First-principles data

Q: What does r2SCAN give for a (111)-oriented surface of monoclinic Ru₃Sr₂O₈ (C2/m) (remark: with the H2O split)?
A: The ΔE_ads(H₂O) at a metal/metalloid cation site is -1.28 eV and the cation-site adsorption energy of H₂O relative to that of NH₃ is -0.44 eV.

Task: estimate the r2SCAN+U result for the (20-1) surface of Fe11O12 (P-1).
Answer: ΔE_ads(H₂O) at a metal/metalloid cation site -0.69 eV, ΔE_ads(NH₃) at a metal/metalloid cation site -0.81 eV and cation-site adsorption energy of H₂O relative to that of NH₃ 0.13 eV

Q: What does r2SCAN give for a (001)-oriented surface of scheelite lutetium vanadate?
A: The ΔE_ads(H₂O) at a metal/metalloid cation site is -1.08 eV, the ΔE_ads(NH₃) at a metal/metalloid cation site is -1.14 eV and the cation-site adsorption energy of H₂O relative to that of NH₃ is 0.05 eV.

Task: estimate the r2SCAN result for a (110)-oriented surface of LBO (LBO) (remark: with the H2O split).
Answer: ΔE_ads(H₂O) at a metal/metalloid cation site -1.68 eV and cation-site adsorption energy of H₂O relative to that of NH₃ -0.10 eV

Task: estimate the r2SCAN result for a (001)-oriented surface of tetragonal distrontium stannate (P4₂/ncm) (remark: with the H2O split).
Answer: ΔE_ads(H₂O) at a metal/metalloid cation site -1.62 eV and cation-site adsorption energy of CO relative to that of H₂O 1.33 eV

Q: What does r2SCAN+U give for the (100) surface of Ba3Fe10SnO20 (C2/m) (remark: with the H2O split)?
A: The ΔE_ads(H₂O) at a metal/metalloid cation site is -1.99 eV and the cation-site adsorption energy of CO relative to that of H₂O is 1.70 eV.

Task: estimate the r2SCAN result for a (110)-oriented surface of orthorhombic IGZO (Imma).
Answer: ΔE_ads(H₂O) at a metal/metalloid cation site -1.24 eV, ΔE_ads(NH₃) at a metal/metalloid cation site -1.25 eV and cation-site adsorption energy of H₂O relative to that of NH₃ 0.01 eV

Task: estimate the r2SCAN+U result for a (101)-oriented surface of tetragonal V₂Mn₂BaO₈ (I4₁/acd).
Answer: ΔE_ads(H₂O) at a metal/metalloid cation site -1.02 eV, ΔE_ads(NH₃) at a metal/metalloid cation site -1.08 eV and cation-site adsorption energy of H₂O relative to that of NH₃ 0.06 eV

Q: What does r2SCAN give for a (100)-oriented surface of tetragonal ferrous tantalate (P4₂/mnm)?
A: The ΔE_ads(H₂O) at a metal/metalloid cation site is -1.31 eV, the ΔE_ads(NH₃) at a metal/metalloid cation site is -1.51 eV and the cation-site adsorption energy of H₂O relative to that of NH₃ is 0.20 eV.

Task: estimate the r2SCAN+U result for a (100)-oriented surface of cobalt(II) chromite spinel.
Answer: ΔE_ads(H₂O) at a metal/metalloid cation site -1.67 eV and ΔE_ads(CO) at a metal/metalloid cation site -0.87 eV

Q: What does r2SCAN give for a (312̄)-oriented surface of monoclinic ordered Sr₀.₂Ca₀.₈O (C2/m) (remark: with the H2O split)?
A: The ΔE_ads(H₂O) at a metal/metalloid cation site is -1.28 eV and the cation-site adsorption energy of H₂O relative to that of NH₃ is -0.75 eV.

Q: What does r2SCAN+U give for a (130)-oriented surface of orthorhombic Fe₄O₅ (Cmcm)?
A: The ΔE_ads(H₂O) at a metal/metalloid cation site is -0.73 eV, the ΔE_ads(NH₃) at a metal/metalloid cation site is -0.83 eV and the cation-site adsorption energy of H₂O relative to that of NH₃ is 0.10 eV.

Task: estimate the r2SCAN result for a (101̄4)-oriented surface of rhombohedral CaTiB₂O₆ (R3̄) (remark: with the H2O split).
Answer: ΔE_ads(H₂O) at a metal/metalloid cation site -1.18 eV and cation-site adsorption energy of H₂O relative to that of NH₃ 0.02 eV

Task: estimate the r2SCAN result for a (100)-oriented surface of monoclinic Ir₃Ba₂O₈ (C2/m).
Answer: ΔE_ads(H₂O) at a metal/metalloid cation site -0.95 eV, ΔE_ads(NH₃) at a metal/metalloid cation site -0.74 eV and cation-site adsorption energy of H₂O relative to that of NH₃ -0.21 eV

Q: What does r2SCAN give for the (21-31) surface of Sc3GaO6 (R-3) (remark: with the H2O split)?
A: The ΔE_ads(H₂O) at a metal/metalloid cation site is -2.87 eV and the cation-site adsorption energy of CO relative to that of H₂O is 2.32 eV.

Q: What does r2SCAN+U give for a (112)-oriented surface of orthorhombic cobalt(II) chromate (Cmcm)?
A: The ΔE_ads(H₂O) at a metal/metalloid cation site is -0.79 eV, the ΔE_ads(NH₃) at a metal/metalloid cation site is -1.15 eV and the cation-site adsorption energy of H₂O relative to that of NH₃ is 0.36 eV.

Task: estimate the r2SCAN+U result for a (0001)-oriented surface of trigonal V₂MnBaLi₂O₈ (P3̄).
Answer: ΔE_ads(H₂O) at a metal/metalloid cation site -0.97 eV, ΔE_ads(NH₃) at a metal/metalloid cation site -0.70 eV and cation-site adsorption energy of H₂O relative to that of NH₃ -0.27 eV

Task: estimate the r2SCAN result for a (0001)-oriented surface of rhombohedral NpTm₆O₁₂ (R3̄).
Answer: ΔE_ads(H₂O) at a metal/metalloid cation site -0.90 eV, ΔE_ads(NH₃) at a metal/metalloid cation site -0.84 eV and cation-site adsorption energy of H₂O relative to that of NH₃ -0.06 eV

Q: What does r2SCAN+U give for a (100)-oriented surface of spinel cadmium iron oxide (Fd3̄m) (remark: with the H2O split)?
A: The ΔE_ads(H₂O) at a metal/metalloid cation site is -1.21 eV and the cation-site adsorption energy of CO relative to that of H₂O is 0.74 eV.

Task: estimate the r2SCAN+U result for a (010)-oriented surface of monoclinic VPrO₃ (P2₁/c) (on: cation) (remark: with the H2O split).
Answer: ΔE_ads(H₂O) at a metal/metalloid cation site -1.94 eV

Q: What does r2SCAN give for a (001)-oriented surface of monoclinic WCaSrBaO₆ (Pc) (on: cation) (remark: with the H2O split)?
A: The ΔE_ads(H₂O) at a metal/metalloid cation site is -2.04 eV and the cation-site adsorption energy of CO relative to that of H₂O is 1.76 eV.

Task: estimate the r2SCAN+U result for a (010)-oriented surface of monoclinic Co₂Sr₃O₆ (C2/c) (on: cation) (remark: with the H2O split).
Answer: ΔE_ads(H₂O) at a metal/metalloid cation site -1.86 eV

Q: What does r2SCAN+U give for a (010)-oriented surface of wolframite-type iron(II) tungstate?
A: The ΔE_ads(H₂O) at a metal/metalloid cation site is -0.88 eV, the ΔE_ads(CO) at a metal/metalloid cation site is -0.48 eV and the cation-site adsorption energy of CO relative to that of H₂O is 0.40 eV.

Task: estimate the r2SCAN+U result for a (110)-oriented surface of orthorhombic V₆BaO₁₁ (Cmcm) (remark: with the H2O split).
Answer: ΔE_ads(H₂O) at a metal/metalloid cation site -1.65 eV and cation-site adsorption energy of H₂O relative to that of NH₃ -0.27 eV